Calculated properties

GGA-PBEsol predicts that ordered Hf0.5Zr0.5O2 (space group Cmmm) has a cell volume per atom of 12.5 Å^3/atom.